Calculated properties

Q: What does SevenNet-0 (machine-learned potential) give for La2NbCrGe6 [P-3m1, no. 164]?
A: The transverse speed of sound in a polycrystal is 2.203 km/s and the elastic Debye temperature is 270.3 K.

Q: What does PET-OMat-S (machine-learned potential) give for ZrTi3Ge4Si4 [C222, no. 21]?
A: The transverse speed of sound in a polycrystal is 3.917 km/s and the elastic Debye temperature is 513.5 K.

Q: What does PET-OMat-S (machine-learned potential) give for In5Al3P2Sb6 [Pm]?
A: The transverse speed of sound in a polycrystal is 2.218 km/s and the elastic Debye temperature is 233.6 K.

Q: What does MACE-MPA-0+D3(BJ) (machine-learned potential) give for CaCdSn2O6 [R3, no. 146]?
A: The transverse speed of sound in a polycrystal is 2.927 km/s and the elastic Debye temperature is 411.2 K.

Task: estimate the EAM (force field) result for Co2NiFe [P4/mmm, no. 123].
Answer: transverse speed of sound in a polycrystal 2.571 km/s and elastic Debye temperature 384.1 K

Q: What does SevenNet-l3i5 (machine-learned potential) give for Zn2SeO [Cmmm, no. 65]?
A: The transverse speed of sound in a polycrystal is 2.056 km/s and the elastic Debye temperature is 262.0 K.

Task: estimate the rigid-ion Morse (force field) result for TiGe2O6 [C2, no. 5].
Answer: transverse speed of sound in a polycrystal 2.519 km/s and elastic Debye temperature 306.6 K

Q: What does DFT-r2SCAN give for Y4InCu3 [Im-3m, no. 229]?
A: The transverse speed of sound in a polycrystal is 2.545 km/s and the elastic Debye temperature is 298.1 K.

Task: estimate the DFT-PBEsol result for In3GaP4 [P-43m, no. 215].
Answer: transverse speed of sound in a polycrystal 2.790 km/s and elastic Debye temperature 321.0 K

Task: estimate the GFN1-xTB (tight binding) result for SnSi2Ge [Fmm2, no. 42].
Answer: transverse speed of sound in a polycrystal 2.365 km/s and elastic Debye temperature 267.8 K

Task: estimate the DFT-PBEsol result for Al3PAs2 [I-4m2].
Answer: transverse speed of sound in a polycrystal 3.548 km/s and elastic Debye temperature 419.0 K

Task: estimate the DFT-PBEsol result for RbAuIBr2 [P-1, no. 2].
Answer: transverse speed of sound in a polycrystal 0.962 km/s and elastic Debye temperature 98.51 K